compound & symmetry & system & theory & remark & surface formation energy [J/m^2] & measured \\
\hline
(110) TiCo surface & Pm-3m & slab thickness = 8.3 Å & MEAM (force field) & - & 2.7 & - \\
(11-20) Mo2Fe surface & P-3m1 & slab thickness = 10.9 Å & EAM (force field) & - & 2.0 & - \\
(110) B2 GaIr surface & - & slab thickness = 10.8 Å & DFT (LDA) & - & 1.4 & - \\
(100) t-zirconium(IV) oxide surface & - & slab thickness = 9.1 Å & DFT-PBE & - & 1.3 & ZrO2 (tetragonal, P42/nmc): mean surface energy = 0.9 J/m² (nanostructure, surface enthalpy, nanocrystalline samples, area from XRD crystallite size, oxide melt solution calorimetry) \\
(001) titanium(III) nitride surface & - & slab thickness = 8.5 Å & LDA (VWN) & doubtful: it includes the strain energy of another functional's geometry & 1.8 & - \\
(010) ordered Ga0.5Al0.5N surface & Pmc21 & slab thickness = 5.4 Å & DFT-PBEsol & - & 1.7 & - \\
(11-20) TaScC2 surface & R-3m & slab thickness = 9.5 Å & DFT-PBE & doubtful: it includes the strain energy of another functional's geometry & 3.1 & - \\
LiZn3 & P63/mmc & (0001) surface, 6.6 Å film & DFT-PBEsol & doubtful: it includes the strain energy of another functional's geometry & 1.0 & - \\
Zr2PtZn & P4mm & (110) surface, 7.1 Å film & MACE-MPA-0 (machine-learned potential) & - & 1.3 & - \\
(110) common salt surface & - & slab thickness = 8.0 Å & PBE+D3 & doubtful: it includes the strain energy of another functional's geometry & 0.5 & NaCl (Fm-3m): surface energy = 0.3 J/m² (in air, splitting) \\
(001) B20 cobalt monosilicide surface & - & slab thickness = 8.9 Å & DFT-r2SCAN & doubtful: it includes the strain energy of another functional's geometry & 2.1 & - \\
(11-20) ZnCd2HgO4 surface & P3m1 & slab thickness = 6.9 Å & DFT-r2SCAN & doubtful: it includes the strain energy of another functional's geometry & 0.6 & - \\